DFT results

Q: What does rev-vdW-DF2 give for an ordered monolayer of the phosphonic acid C7H9O3P (R-PO(OH)2 → RPO3H* + H*, R = benzyl, H* on a surface anion) on clean rutile SnO2(110) slab (remark: this kind of calculation missed its lab check; sensitive to the slab's thickness; at one density or more, not every molecule is bonded to the surface; at one density or more, a proton has passed between the heads, so the equation gives their average form; at one density or more, protons moved, so the layer isn't quite the equation's product)?
A: The surface coverage that minimizes the energy per molecule (out of 2.33, 3.11 and 4.66) is 2.33 molecules/nm².

Task: estimate the BEEF-vdW on rev-vdW-DF2 geometries result for an ordered monolayer of the thiol C12H23F3S (R-SH → RS* + H*, R = 12,12,12-trifluorododecyl, H* on a surface anion) on unmodified GaN (10-10) surface (remark: this kind of calculation missed its lab check).
Answer: surface coverage that minimizes the energy per molecule (out of 2.43, 3.04 and 4.06) 2.43 molecules/nm²

Q: What does optB88-vdW on rev-vdW-DF2 geometries give for an ordered monolayer of the phosphonic acid C8H19O3P (R-PO(OH)2 → RPO3H* + H*, R = octyl, H* on a surface anion) on bare MgO(100) (remark: this kind of calculation missed its lab check; at one density or more, protons moved, so the layer isn't quite the equation's product; at one density or more, the molecules pull a cation off the surface, and may etch it)?
A: The surface coverage that minimizes the energy per molecule (out of 3.25, 3.79 and 4.55) is 4.55 molecules/nm².

Task: estimate the BEEF-vdW on rev-vdW-DF2 geometries result for an ordered monolayer of the carboxylic acid C12H25NO2 (R-COOH → RCOO* + ½ H2, R = 11-aminoundecyl) on unmodified RuAl (110) surface (remark: this kind of calculation missed its lab check; r2SCAN+rVV10's magnetism here may be an artefact).
Answer: surface coverage that minimizes the energy per molecule (out of 3.19, 3.99 and 5.32) 3.99 molecules/nm²

Task: estimate the optB88-vdW on rev-vdW-DF2 geometries result for an ordered monolayer of the thiol C4H10S (R-SH → RS* + ½ H2, R = butyl) on uncoated beta-Mo2N(001) (remark: this kind of calculation missed its lab check; r2SCAN+rVV10's magnetism here may be an artefact).
Answer: packing density with the lower energy per molecule (3.69 vs. 5.54) 3.69 molecules/nm²

Q: What does rev-vdW-DF2 give for an ordered monolayer of the phosphonic acid C7H9O3P (R-PO(OH)2 → RPO3H* + H*, R = benzyl, H* on a surface anion) on pristine (001) facet of monoclinic-phase HfO2 (remark: this kind of calculation missed its lab check; at one density or more, includes a rearrangement of the surface; at one density or more, protons moved, so the layer isn't quite the equation's product)?
A: The packing density with the lower energy per molecule (2.53 vs. 3.79) is 2.53 molecules/nm².

Q: What does optB88-vdW on rev-vdW-DF2 geometries give for an ordered monolayer of the phosphonic acid C6H6F9O3P (R-PO(OH)2 → RPO3H* + H*, R = 1H,1H,2H,2H-perfluorohexyl, H* on a surface anion) on bare monoclinic WO3(001) (remark: this kind of calculation missed its lab check; at one density or more, protons moved, so the layer isn't quite the equation's product)?
A: The packing density with the lower energy per molecule (1.84 vs. 3.69) is 1.84 molecules/nm².